Calculated properties

Task: estimate the r²SCAN+SOC result for AgCuAl2Te4 (I-4).
Answer: ni at 900 K 3.4e+15 per cm³